DFT results

orthorhombic CoB (110) covered by orthorhombic PtSi (101)
functional: r²SCAN+rVV10
work of interfacial separation: 3.41 J/m²
closest atomic contact across the interface: 2.08 Å
CPD: -0.115 eV

Ca2SF2 [P-3m1, trigonal]
functional: r²SCAN+rVV10
formation energy: -3.53 eV per atom